Simulation summary

At the PBEsol level, monoclinic Al2GaInSc2N6 (C2) (C2-type order, 43% pairs of dissimilar atoms) shows an energy relative to the C2 ordering with 71% unlike pairs of -2.336 meV/atom.